Calculated properties

Calculations on the reaction O-Si(SiCl3)Cl2* + tBuOH → O-Si(SiCl3)Cl(OtBu)* + HCl (co-reactant's ligand exchange; following O-H* + Si2Cl6 → O-Si(SiCl3)Cl2* + HCl; the grafted Si is bonded to one O of the surface; SiCl3 = trichlorosilyl) on α-cristobalite SiO2(101) surface with 4.9 single silanol groups/nm² (simulation cell of area 1.63 nm²) with r2SCAN+rVV10 (remark: this method missed its lab check on barriers; a higher saddle may lie on the way) yield an E_act (adsorbed reactants → TS) of 0.66 eV, an energy of the activated complex with the isolated reactants taken as zero of -0.23 eV, an activation barrier for the reverse reaction, starting from the adsorbed products of 0.62 eV and an overall ΔE‡ including the desorption step (greatest rise from any state to any that follows it) of 0.66 eV.
Calculations on an O atom (bonded to 4 Zn; 3.86 Å from the defect) at an O vacancy with one H 3.5 Å away (charge -1; as H on metal; the missing O was bonded to 1 In and 3 Zn; the metals nearest to the vacant site are In at 1.6 Å, Zn at 1.9 Å, Zn at 2.6 Å, Zn at 2.6 Å and Zn at 3.0 Å) in amorphous In-Zn oxide (In:Zn = 1:5) with HSE06 on r2SCAN geometries (remark: such values missed their lab check; a learned potential made the glass; metals trap two of the electrons, and in HSE06 such forms are almost never as stable as charge +1; includes a lasting rearrangement of the glass) yield a ¹⁷O C_Q of 1.44 MHz.
Calculations on HfCp(NMe2)3 adsorbed on bare β-Si3N4(0001) (not dissociated, surface concentration 0.67E14 cm-2) with r2SCAN+rVV10 (remark: not checked against measurements; partly dissociated, with a bond stretched by over 18%; the surface is metastable, as it has a lower form; at best metastable, as a reacted form is lower in r2SCAN+rVV10) yield an adsorption energy (negative if bound) of -5.89 eV.
With harmonic transition-state theory on optB88-vdW//rev-vdW-DF2, we obtain for O3(ads) → O2(ads) + O(ads) on Ir(211) with 1.6 nm⁻² of preadsorbed hexafluoroacetylacetonate (1.82 nm² cell, hfac: hexafluoroacetylacetonate) (remark: the same calculation in rev-vdW-DF2 missed its lab check on clean surfaces' barriers; a stray imaginary mode, so a lower structure may lie near; no saddle was found on the path; may be too fast, as any rise to the separated fragments isn't counted) a log10 kb (s⁻¹ per site, unit coverages) at 300 °C of -10.2.
Calculations on an O vacancy with added 2 H near the interface of SiO2 on the polar faces of 4H-SiC (0.7 Å into the amorphous SiO2 from interface 2, the C face (000-1) of 4H-SiC against SiO2) with HISS (remark: one site in one model; not checked against measurements) yield an E_bind(2 H) referenced to free atoms, positive for binding, q = 0 for both initial and final states of 6.68 eV, a binding energy (positive if bound) relative to 2 free H atoms (Fermi level at the VBM of 4H-SiC) of 6.68 eV, a binding energy (positive if bound) relative to 2 free H atoms (Fermi level at mid-gap of 4H-SiC) of 6.68 eV and a binding energy (positive if bound) relative to 2 free H atoms (Fermi level at the CBM of 4H-SiC) of 6.68 eV.
With harmonic transition-state theory on optB88-vdW//rev-vdW-DF2, we obtain for N2O* dissociation to NO* + N* on O/Mo(110) with 10.7 O atoms/nm² (A = 1.12 nm²) (remark: the same calculation in rev-vdW-DF2 missed its lab check on clean surfaces' barriers; the layer has a lower arrangement that the search missed; the barrier may be far too high, as the path may not begin at the reactant's lowest pose; the layer rearranges into a higher form than its reference, and a lower one may exist; the barrier may be far too high, as the top wasn't joined to the reactant; no saddle, as the path falls straight to the products) a log10 of the probability of reaction per impinging gas molecule at 300 °C, provided the layer does not block it of 0.0.
With hybrid DFT (HSE06), we obtain for a nearest-neighbor Cl_C–Ti_Si pair in 4H-carborundum in P63mc, #186 (4H polytype, charge 0, spin 1/2, on the quasi-cubic site of C and the quasi-cubic site of Si, about Cs symmetry, nucleus: C with 3 Si at 1.83 to 1.84 Å and 1 Ti at 2.03 Å, 2.03 Å from the atom with the most spin, mean of 2 alike) (remark: the ground state is unsure) a ¹³C isotropic hyperfine parameter a_iso of -8.49 MHz, a b(¹³C) (where A∥ = a + 2b) of 2.35 MHz, a net unpaired spin inside the atomic Voronoi polyhedron of 0.025 electrons, a s-projected spin magnetization within the atom's PAW sphere of -0.001 electrons and an atomic p spin population ρp (PAW sphere) of 0.003 electrons.
With HSE06 on r2SCAN geometries, we obtain for Cu on Zn's site at the threading edge (a-type) dislocation in ZnO in P63mc (Burgers vector 1/3⟨11-20⟩, line along [0001], glide plane (1-100), core structure: 8 ring, one defect per 10.4 Å of line) (remark: the same calculation in r2SCAN missed its lab check in Si) a defect–dislocation binding energy for q = 0, positive for attraction of 0.71 eV.